DFT results

compound  case  functional  remark  migration energy of the Si interstitial or interstitialcy along [-111] [eV]
Si diffusion along the coincidence interface of Mo(110) with Ta-terminated WC-type TaN(0001)  matched at 15:14 surface cells, rotated by 0.4°, TaN strained by 1.4% and -0.7%  DFT-r2SCAN  this method missed its lab check; an idealized interface; may depend on the cell's width  2.85